optPBE-vdW predicts that the (10-11) surface of MgAg3In3 (R-3) (12.7 Å film) has a work function of 4.3 eV. DFT-PBEsol predicts that the (10-10) surface of Sr2PtIn6 (P-3m1) (11.2 Å film) has a work function of 3.1 eV. SCAN+rVV10 predicts that Mo3Ti(110) surface (Fm-3m, no. 225) (8.8 Å thick film) has a work function of 4.6 eV. r2SCAN+rVV10+SOC predicts that AgPdSc2(110) surface (Fm-3m, no. 225) (7.0 Å thick film) has a work function of 3.6 eV. DFT-HSE06 predicts that AsPd2Te(11-20) surface (P-6m2, no. 187) (6.0 Å thick film) has a work function of 4.9 eV. DFT-PBEsol predicts that a (10-10)-oriented film of InScTe2 (~11 Å thick, indexed on the ordered crystal's axes, outermost In replaced by Tl) has a work function of 3.7 eV. SOGGA gives AuPt2Ru(11-20) surface (R-3m, no. 166) (4.1 Å thick film) a work function of 5.2 eV. DFT-r2SCAN predicts that Co4CuNi(11-20) surface (P3m1, no. 156) (4.9 Å thick film) has a work function of 4.5 eV.